Calculated properties

crystal & space group & method & result \\
\hline
SrNiRhGe$_{2}$ & I$\bar{4}$m2 & r2SCAN & mean Bader atomic volume of strontium 17.8 Å^3; mean Bader atomic volume of nickel 14.8 Å^3; mean Bader atomic volume of rhodium 20.1 Å^3; mean Bader atomic volume of germanium 19.9 Å^3 \\
C$_{16}$H$_{20}$MnN$_{10}$O$_{4}$S$_{2}$ & P$\bar{1}$ & r²SCAN+rVV10 & mean Bader atomic volume of manganese 10.4 Å^3; mean Bader atomic volume of carbon 9.1 Å^3; mean Bader atomic volume of oxygen 17.6 Å^3; mean Bader atomic volume of nitrogen 15.2 Å^3; mean Bader atomic volume of hydrogen 4.4 Å^3; mean Bader atomic volume of sulfur 32.0 Å^3 \\
SrCo$_{2}$GaN & Cmcm & r2SCAN & mean Bader atomic volume of strontium 16.2 Å^3; mean Bader atomic volume of cobalt 14.2 Å^3; mean Bader atomic volume of gallium 16.9 Å^3; mean Bader atomic volume of nitrogen 13.2 Å^3 \\
Sc2AlGe2 & Immm & r2SCAN & mean Bader atomic volume of scandium 12.1 Å^3; mean Bader atomic volume of aluminum 14.3 Å^3; mean Bader atomic volume of germanium 26.9 Å^3 \\